[r2SCAN+rVV10 with HSE06 band edges] cubic SrF2(110) grown on orthorhombic SrBi2Ta2O9(110): valence offset (film less substrate) = -2.73 eV, conduction offset (film less substrate) = 2.61 eV
[r2SCAN+rVV10 with HSE06 band edges] Fm-3m PbF2(110) on F-43m CdS(110): valence offset (film less substrate) = -1.57 eV, conduction offset (film less substrate) = 1.75 eV
[r2SCAN+rVV10 with HSE06 band edges] orthorhombic Ca2Ge(001) grown on cubic AgI(111)B, coincidence cell 2: valence offset (film less substrate) = 1.05 eV, conduction offset (film less substrate) = -0.532 eV
[r2SCAN+rVV10 with HSE06 band edges] orthorhombic Ca2Ge(011) grown on tetragonal CuGaS2(110): valence offset (film less substrate) = 1.65 eV, conduction offset (film less substrate) = 0.160 eV
[r2SCAN+rVV10 with HSE06 band edges] I-43d Sc4C3(100) on I4/mmm CaO2(001): valence offset (film less substrate) = 2.74 eV, conduction offset (film less substrate) = -1.40 eV
[r2SCAN+rVV10 with HSE06 band edges] Fd-3m La2Hf2O7(110) on Pnma GeSe(001): valence offset (film less substrate) = -3.41 eV, conduction offset (film less substrate) = 1.16 eV
[r2SCAN+rVV10 with HSE06 band edges] triclinic Ca2V2O7(101) grown on rhombohedral Al2O3(01-12), coincidence cell 2: valence offset (film less substrate) = -0.211 eV, conduction offset (film less substrate) = -3.90 eV
[r2SCAN+rVV10 with HSE06 band edges] P3221 SiO2(10-10) on R-3m Sr3V2O8(0001): valence offset (film less substrate) = -0.622 eV, conduction offset (film less substrate) = 2.01 eV
[r2SCAN+rVV10 with HSE06 band edges] tetragonal CdGeAs2(101) grown on cubic PbSe(100): valence offset (film less substrate) = -0.172 eV, conduction offset (film less substrate) = -0.0291 eV
[r2SCAN+rVV10 with HSE06 band edges] cubic ZrCoBi(100) grown on orthorhombic PbZrO3(001): valence offset (film less substrate) = 1.97 eV, conduction offset (film less substrate) = -0.267 eV
[r2SCAN+rVV10 with HSE06 band edges] tetragonal Cu2CdSiTe4(001) grown on hexagonal MoTe2(0001): valence offset (film less substrate) = 0.666 eV, conduction offset (film less substrate) = 0.597 eV
[r2SCAN+rVV10 with HSE06 band edges] tetragonal WO3(001) grown on rhombohedral Sb2Te3(0001): valence offset (film less substrate) = -2.53 eV, conduction offset (film less substrate) = -1.08 eV
[r2SCAN+rVV10 with HSE06 band edges] tetragonal CaZnF4(112) grown on cubic CaF2(111): valence offset (film less substrate) = 0.605 eV, conduction offset (film less substrate) = -1.06 eV
[r2SCAN+rVV10 with HSE06 band edges] cubic ScNiSb(110) grown on orthorhombic InS(010): valence offset (film less substrate) = 1.46 eV, conduction offset (film less substrate) = -0.0720 eV
[r2SCAN+rVV10 with HSE06 band edges] P42/mmc PtS(001) on Fm-3m MgO(100): valence offset (film less substrate) = 0.169 eV, conduction offset (film less substrate) = -4.96 eV
[r2SCAN+rVV10 with HSE06 band edges] orthorhombic Ca2GeO4(010) grown on cubic CaF2(110): valence offset (film less substrate) = 2.62 eV, conduction offset (film less substrate) = -1.42 eV
[r2SCAN+rVV10 with HSE06 band edges] cubic Mg2Si(111) grown on tetragonal BaS3(101): valence offset (film less substrate) = 1.18 eV, conduction offset (film less substrate) = -0.737 eV
[r2SCAN+rVV10 with HSE06 band edges] rhombohedral AlF3(10-11) grown on rhombohedral Ba3V2O8(0001): valence offset (film less substrate) = -8.57 eV, conduction offset (film less substrate) = -3.17 eV
[r2SCAN+rVV10 with HSE06 band edges] hexagonal AlN(10-10) grown on tetragonal SnO2(100), coincidence cell 2: valence offset (film less substrate) = 1.79 eV, conduction offset (film less substrate) = 4.58 eV
[r2SCAN+rVV10 with HSE06 band edges] Fm-3m KBr(100) on I4/mmm Ca4Sb2O(001): valence offset (film less substrate) = -3.63 eV, conduction offset (film less substrate) = 0.520 eV
[r2SCAN+rVV10 with HSE06 band edges] Ia-3 Ho2O3(110) on Fm-3m MgO(100) (remark: 4f levels left out): valence offset (film less substrate) = 0.0375 eV, conduction offset (film less substrate) = -1.12 eV
[r2SCAN+rVV10 with HSE06 band edges] tetragonal InGaAs2(001) [zincblende (100)] grown on orthorhombic PdSe2(001): valence offset (film less substrate) = 0.369 eV
[r2SCAN+rVV10 with HSE06 band edges] tetragonal CuInSe2(101) grown on tetragonal AgGaSe2(101): valence offset (film less substrate) = 0.338 eV, conduction offset (film less substrate) = -0.309 eV
[r2SCAN+rVV10 with HSE06 band edges] cubic CaSe(100) grown on trigonal CaMg2As2(10-11): valence offset (film less substrate) = -1.17 eV, conduction offset (film less substrate) = -0.162 eV
[r2SCAN+rVV10 with HSE06 band edges] orthorhombic SrH2(001) grown on orthorhombic CaH2(100), coincidence cell 2: valence offset (film less substrate) = -0.475 eV, conduction offset (film less substrate) = -0.394 eV
[r2SCAN+rVV10 with HSE06 band edges] C2/c SrAl4O7(001) on P-4m2 CdZnTe2(100) [zincblende (110)]: valence offset (film less substrate) = -2.36 eV, conduction offset (film less substrate) = 1.71 eV
[r2SCAN+rVV10 with HSE06 band edges] rhombohedral CuCrO2(1-102) grown on trigonal BaSb2O6(11-20): valence offset (film less substrate) = 2.61 eV, conduction offset (film less substrate) = 1.00 eV
[r2SCAN+rVV10 with HSE06 band edges] cubic IrP3(110) grown on cubic TiPtGe(110): valence offset (film less substrate) = 0.854 eV, conduction offset (film less substrate) = 0.0445 eV
[r2SCAN+rVV10 with HSE06 band edges] cubic AgCl(100) grown on cubic GaAs(110): valence offset (film less substrate) = -1.99 eV, conduction offset (film less substrate) = -0.939 eV
[r2SCAN+rVV10 with HSE06 band edges] orthorhombic NdGaO3(001) grown on cubic Ge(110) (remark: 4f levels left out): valence offset (film less substrate) = -4.65 eV, conduction offset (film less substrate) = 0.349 eV
[r2SCAN+rVV10 with HSE06 band edges] F-43m InSb(110) on P42/mnm NiF2(110): valence offset (film less substrate) = 3.52 eV, conduction offset (film less substrate) = -2.38 eV
[r2SCAN+rVV10 with HSE06 band edges] HfO2(010) (Pbca) grown on rhombohedral GaF3(01-12): valence offset (film less substrate) = 2.56 eV, conduction offset (film less substrate) = 0.810 eV